| Compound | Symmetry | Case | Method | Remark | Result |
|---|---|---|---|---|---|
| interstitial O near the monoclinic HfO2(001)/amorphous SiO2 interface | - | 0.1 Å into the monoclinic HfO2 from interface 1, bonded to 1 O at charge +2, bonded to 2 Si at charge -2, Fermi level at the VBM of monoclinic HfO2, against O2 molecules | HISS | one site in one model; includes a wider rearrangement of the stack; the defect moves or rebonds away from this site; not converged with the cell's size; its depth differs with its charge; not checked against measurements | formation energy (q = +2) -3.96 eV |
| gas-phase reaction WOF4(AsH3) → WOF4 + AsH3 | - | - | PBE0-D3(BJ) | this method missed its lab check | entropy change of the reaction at 298 K and 1 bar 134 J/(mol K) |
| hydroxylated rutile-SnO2(110) carrying 4.7 terminal OH nm⁻² and 4.7 bridging OH nm⁻² | - | reaction O-InCl2* + H2O → O-InCl(OH)* + HCl (co-reactant's ligand exchange; following O-H* + InCl3 → O-InCl2* + HCl; the grafted In is bonded to one O and one OH of the surface), lateral cell area of 1.29 nm² | transition-state theory on rev-vdW-DF2//r²SCAN+rVV10 | r2SCAN+rVV10 missed its lab check on barriers; sensitive to the slab's thickness; the products lie above the transition state | lg(r/s⁻¹) per free surface site, gas → TS, 1 Torr, 100 °C -0.2; lg(r/s⁻¹) per free surface site, gas → TS, 1 Torr, 200 °C 0.1; lg(r/s⁻¹) per free surface site, gas → TS, 1 Torr, 300 °C 0.4; lg(r/s⁻¹) per free surface site, gas → TS, 1 Torr, 400 °C 0.6; log10 of the rate constant in s⁻¹ from the adsorbed state at 100 °C -0.1; log10 of the rate constant in s⁻¹ from the adsorbed state at 200 °C 2.6 |
| the gas-phase dissociative ionization e⁻ + NbEtF4 → NbEtF3 + F⁺ + 2 e⁻ | - | - | CCSD(T)//ωB97X-D3(BJ) | not checked against measurements | thermodynamic threshold energy at 0 K 22.74 eV |
| GaAs (111)B (clean, 2x2 reconstruction) | - | reaction Ga(C2H5)3(g) → Ga(C2H5)2* + C2H5* (dissociative adsorption) at two atoms of one trimer (bare As and bare As), lateral cell area of 1.66 nm² | HSE06-D3(BJ)//r²SCAN+rVV10 | not checked against measurements | adsorption energy of the reactant before it reacts (negative values mean binding) -1.02 eV; reaction energy relative to the separated reactants, product at the best site found -1.63 eV |
| Al(CH3)2Cl(a) → Al(CH3)2(a) + Cl(a) on Al-terminated Al3Ta(110) predosed to a coverage of 8.6 C atoms/nm² | - | lateral cell area: 1.4 nm² | optB88-vdW//rev-vdW-DF2 | the same calculation in rev-vdW-DF2 missed its lab check on clean surfaces' barriers; the surface itself rearranges; an adsorbed state may be short-lived; it may split as it lands; the layer has a lower arrangement that the search missed; may include a further rebuilding of the surface; further bonds break past the saddle | activation energy from the adsorbed reactant 0.50 eV |
| shorted capacitor of tetragonal (P4mm) PbTiO3 (001) between Ru(0001) electrodes | - | 11 cation planes thick, ending in TiO2, hcp Ru strained to fit the film, abrupt single-domain model | r²SCAN+rVV10 | not checked against measurements; a band edge is near the Fermi level in r2SCAN+rVV10, so carriers may spill into the film | out-of-plane polarization of the mid-film structure, evaluated at zero field 88.7 μC/cm²; mid-film electric displacement 88.2 μC/cm² |
| monoclinic ZrO2 | - | complex of an yttrium-for-zirconium substitution and hydrogen at an interstitial site, charge -1, spin 1/2, about C1 symmetry, nucleus: Zr with 7 O at 2.03 to 2.29 Å, 3.32 Å from the atom with the most spin | r²SCAN on HSE06 geometries | this charge is never the stable one | net spin within the atom's Voronoi cell 0.048 electrons |
| gaseous TeCl(NCO) | - | name: chloro(isocyanato)tellurium | binary-encounter-Bethe (BEB) theory on G0W0 levels//ωB97X-D3(BJ) | not checked against measurements | total electron-impact ionization cross section at 70 eV 12.7 Å²; total electron-impact ionization cross section at 100 eV 12.3 Å²; total electron-impact ionization cross section at 200 eV 9.70 Å²; total electron-impact ionization cross section at 500 eV 5.66 Å²; total electron-impact ionization cross section at 1000 eV 3.43 Å² |
| gas-phase dissociative ionization e⁻ + GeCl3(SMe) → GeCl2(SMe)⁺ + Cl + 2 e⁻ | - | - | CCSD(T)//ωB97X-D3(BJ) | not checked against measurements | thermodynamic threshold energy at 0 K 11.43 eV |
| clean α-quartz SiO2(0001) with siloxane-bridge termination | - | etch step (*O)SiF3 + Cl2(g) → *OCl + SiClF3(g) (Cl2 breaking the last Si-O back bond; once the site has reacted with 3 HF), 1.44 nm² slab model | r²SCAN+rVV10 | one edge is a state of the slab's back | E_HOMO − E_vac of the slab before reaction -8.59 eV; E_LUMO (slab, before reaction, vs. vacuum) -2.35 eV; highest occupied energy level of the slab relative to vacuum after the reaction step and removal of any gaseous product -7.72 eV |
| interfacial P replacing Al in the CSL-matched Al3Sc/3C-SiC (111)/(111) interface with Si-terminated 3C-SiC | - | solute on an Al site, 1.3 Å from the interface, 1.16 nm²/solute, 4:13 matched surface cells, rotated 13.9°, SiC strained by 4.1%/4.1% | r²SCAN | not checked against measurements; an idealized interface, with no sites tried inside the SiC | solute binding energy relative to a substitutional site in bulk Al3Sc, negative if bound -1.11 eV |
| a-InGaO (In:Ga = 1:5) | - | O atom (bonded to 3 Ga; 3.64 Å from the defect) at interstitial H (charge +1; as a hydroxyl; nearest metals Ga at 2.3 Å, Ga at 2.5 Å, Ga at 2.6 Å, Ga at 3.0 Å and Ga at 3.2 Å) | HSE06 on r²SCAN geometries | such values missed their lab check; a learned potential made the glass | ¹⁷O NMR quadrupolar coupling parameter C_Q 6.29 MHz |
| GaP | - | osmium-for-gallium substitution, total magnetic moment 0 μB for q = +1 and 1 μB for q = 0 | HISS | such barriers missed their lab check, and real ones can be far lower | electron capture barrier from Marcus theory (initial charge state +1) 1.80 eV; classical h⁺ capture barrier (CCD curve crossing, q_initial = 0) 1.11 eV; Eb (Marcus), hole capture, q = 0 0.88 eV |
| clean TiN(100) after replacing N with 3 Cl at 1.4 nm⁻² | - | recoil ejection of TiCl from the surface, 9.946 eV recoil along the outward surface normal applied to TiCl as a unit, bridging ligands included, 4 Ti-N and 3 Cl-Ti surface bonds, Ti 2.53 Å beneath the topmost atom, 0.71 nm² supercell, T = 0 K, single MD trajectory, fragment taken as the kicked atoms with any ligands carried along, less any that detached | r²SCAN molecular dynamics | - | force opposing the fragment's departure at 12.54 fs 3.22 eV/Å; force opposing the fragment's departure at 22.66 fs 2.43 eV/Å; force opposing the fragment's departure at 36.06 fs 2.72 eV/Å; force opposing the fragment's departure at 51.05 fs 2.04 eV/Å; force opposing the fragment's departure at 66.98 fs 1.18 eV/Å; force opposing the fragment's departure at 83.24 fs 0.71 eV/Å |
| α-Al2O3 | R-3c | C on Al's site next to Ga on Al's site, in its lowest form at each charge | r²SCAN | not checked against measurements | lowest principal value of the elastic dipole tensor for q = +1, EF = E_VBM (positive = expansive) 1.2 eV; intermediate principal value of the elastic dipole tensor (positive = expansive) for charge state +1, Fermi level at the VBM 2.0 eV; maximum eigenvalue of the elastic dipole tensor Pij for q = +1 and EF = E_VBM (positive = expansive) 19.5 eV |
| SiH2Cl2* → SiH2Cl* + Cl* on NiSi2(111), Si-terminated, 1.7 PF3 nm⁻² precoverage | - | lateral cell area: 1.15 nm² | RPBE//rev-vdW-DF2 | any barrier to entering the layer is left out; only an estimate, as no saddle converged | ETS relative to the gas-phase reactant 0.95 eV |
| reaction Ir(cod)(Cp)* → Ir(cod)* + (Cp)* on Ir(111) precovered with 5.6 NH per nm² | - | 1.61 nm² cell, cod: 1,5-cyclooctadiene | harmonic transition-state theory on r²SCAN+rVV10//rev-vdW-DF2 | the same calculation in rev-vdW-DF2 missed its lab check on clean surfaces' barriers; the layer has a lower arrangement that the search missed; the search may have missed a lower arrangement of the layer; the saddle is mainly another motion than the bond's breaking; may be too fast, as any rise to the separated fragments isn't counted | log10 k_fwd (s⁻¹) at 200 °C -3.2; log10 k_fwd (s⁻¹) at 300 °C -0.4; log10 k_fwd (s⁻¹) at 400 °C 1.6; log10 of the reactive sticking coefficient at 300 °C, neglecting site blocking by the layer -7.6 |
| cyclo-C(CH3)N(CH3)SiN(CH3) adsorbed on Ni(111) | - | - | rev-vdW-DF2 | - | d_min(C–Ni), adsorbate C to surface Ni 2.00 angstrom; d_min(N–Ni), adsorbate N to surface Ni 1.97 angstrom; d_min(Si–Ni), adsorbate Si to surface Ni 2.22 angstrom; length of the C–C bond in the adsorbed state 1.51 angstrom; length of the longest C-N bond within the adsorbed species 1.47 angstrom; intra-adsorbate N–Si bond length 1.88 angstrom |
| gas-phase dissociation Mg(OH)(hfac)⁻ → Mg(hfac) + OH⁻ | - | hfac: hexafluoroacetylacetonato | ωB97M-V//ωB97X-D3(BJ) | not checked against measurements | E_diss at 0 K 5.14 eV |
| F–Si(100)(2×1) with one Si–F bond per dimer atom | - | I atom (in H2ISi; bonded to Si) of reacted SiH2I2 (split into FH2ISi (with F from the slab, with no bond to the surface) and I (on Si)), surface coverage 0.85 nm⁻² | PBEsol ΔSCF on r²SCAN+rVV10 geometries | its lab check passed, but had no case like this; other products may be lower | EB(I 3d5/2) (adsorbate-free surface E_vac = 0, calibrated to one experimental line) 625.99 eV |
| ZnS | F-43m | under [111] uniaxial tensile stress | r²SCAN | - | stiffness of the softest long-wavelength acoustic mode at a tensile strain of 12.5% 14.7 GPa |
| monoclinic HfO2 | P21/c | S on O's site next to Y on Hf's site, charge 0, spin 1/2, on the O site with 3 Hf at a mean 2.08 Å, about C1 symmetry, nucleus: Y with 6 O at 2.16 to 2.32 Å and 1 S at 2.90 Å, part of the defect, 2.9 Å from the atom with the most spin | PBEsol on HSE06 geometries | this charge is never the stable one | net spin within the atom's Voronoi cell 0.021 electrons |
| MgO | - | rhenium-for-magnesium substitution, total magnetic moment 3 μB for q = +2 and 2 μB for q = +1 | HISS | - | mass-weighted lattice relaxation ΔQ between the +2 and +1 charge states 1.07 amu^½ Å; max. atomic displacement, +2/+1 0.10 angstrom |
| Ti | P6_3/mmc | osmium diffusion by exchange with a vacancy, Ti-site substitutional–vacancy pair, vacancy also on the Ti site | optB86b-vdW on r²SCAN geometries | the same calculation in r2SCAN missed its lab check on differences between solutes; a lower path may be missing | activation energy of diffusion with equilibrium vacancies 2.77 eV; activation energy for diffusion with a frozen-in vacancy concentration 0.59 eV |
| amorphous mixed oxide of indium, gallium and zinc in the atomic proportions 2:1:1 | - | Zn atom (neighbours O at 1.94, 1.97, 2.01 and 2.17 Å; H at 1.85 Å; nearest metal Zn at 2.91 Å; 1.85 Å from the defect) at an O vacancy with one H 2.6 Å away (charge -1; as H on metal; the missing O was bonded to 1 In, 1 Ga and 2 Zn; the metals nearest to the vacant site are Ga at 1.6 Å, In at 1.7 Å, Zn at 2.2 Å, Zn at 2.3 Å and Zn at 3.6 Å) | r²SCAN | such values missed their lab check; a learned potential made the glass; metals trap two of the electrons, and in HSE06 such forms are almost never as stable as charge +1 | ⁶⁷Zn NMR quadrupolar coupling parameter C_Q 20.2 MHz; quadrupolar asymmetry parameter ηQ 0.78 |
| interstitial O2 in low-density a-InGaZnO4 (5.24 g/cm³) | - | mean over near-void sites | HSE | a learned potential made the glass; not checked against measurements; only 4 of 8 sites gave a value; it may sooner change its charge at most sites; a lower hop is often missed; one hop doesn't show how mobile it is; the sites that gave a value needn't be typical | E_mig of the lowest-barrier single jump of O2 at q = 0 2.03 eV |
| dissociation step *Ru(PF3)5 → *Ru(PF3)4 + *PF3 on I/Ru(0001) with 2.5 I atoms per nm² already on the surface | - | lateral cell area: 1.59 nm² | rev-vdW-DF2 | this method puts whole depositions too far uphill; an adsorbed state may be short-lived; the layer rearranges into a lower form than its reference; the layer has a lower arrangement that the search missed; the search may have missed a lower arrangement of the layer | reaction energy E_rxn, non-interacting separate adsorbates -2.91 eV |
| a-GaZnO (Ga:Zn = 1:2) | - | O atom (bonded to 1 Ga and 2 Zn; to 1 Ga and 3 Zn without the defect; 2.66 Å from the defect) at an O vacancy (charge +2; the missing O was bonded to 4 Zn; nearest metals Zn at 2.4 Å, Zn at 2.5 Å, Zn at 2.7 Å, Zn at 2.8 Å and Zn at 3.2 Å) | r²SCAN | such values missed their lab check; a learned potential made the glass | ¹⁷O NMR quadrupolar coupling parameter C_Q 5.54 MHz; quadrupolar asymmetry parameter ηQ 0.75 |
| wurtzite AlN | P63mc | Ru on Al's site, charge -2, 3 unpaired electrons | HSE06 (partly with r²SCAN force constants) + T-matrix | not checked against measurements; the defect's scattering is probably a little low; a charged defect's resonance can depend on the cell's size; leaves out scattering by the defect's spin or reorientation | lowest phonon scattering resonance frequency (sharp or broad) from phase-shift analysis 2.8 THz |
| amorphous mixed oxide of indium, gallium and zinc in the atomic proportions 3:2:1 | - | O atom (neighbours Ga at 1.80 Å (which has 4 O), Zn at 1.91 Å (5 O), Zn at 1.92 Å (4 O)), undefected host, quenched structure no. 5, broadening width 1 eV, energies corrected to reproduce the experimental peak in ZnO | LAK with a full core hole on r²SCAN geometries | such values missed their lab check; a learned potential made the glass | oxygen K-edge XAS onset (0.25 Mb cross-section threshold) 532.37 eV; normalized first moment of the O K-edge XAS spectrum over 528–548 eV 538.47 eV; O K-edge XAS peak position (1st of 2 peaks) 535.5 eV; energy of the 2nd of 2 maxima in the oxygen K-edge X-ray absorption spectrum 539.5 eV |
| SiC | P6_3mc | B4 structure, tensile axis ∥ [10-10], uniaxial stress state | r²SCAN | - | lateral strain ε_lat parallel to [-12-10] at 1% axial extension -0.2 %; lateral strain ε_lat parallel to [-12-10] at 2.5% axial extension -0.4 %; lateral strain ε_lat parallel to [-12-10] at 5% axial extension -0.7 %; lateral strain ε_lat parallel to [-12-10] at 7.5% axial extension -1.0 %; lateral strain ε_lat parallel to [-12-10] at 10% axial extension -1.1 %; lateral strain ε_lat parallel to [-12-10] at 12.5% axial extension -1.2 % |